Computed values

| crystal | case | method | remark | quadrupole coupling C_Q of ⁶⁷Zn [MHz] |
|---|---|---|---|---|
| In-Ga-Zn oxide (amorphous, 1:1:4 metal atomic ratio) | Zn atom (bonded to 4 O; 3.73 Å from the defect) at interstitial H (charge +1; as a hydroxyl; nearest metals Zn at 2.3 Å, Zn at 2.4 Å, Zn at 2.4 Å, In at 2.5 Å and Zn at 2.6 Å) | HSE06 on r²SCAN geometries | such values missed their lab check; a learned potential made the glass; includes a lasting rearrangement of the glass | -16.7 |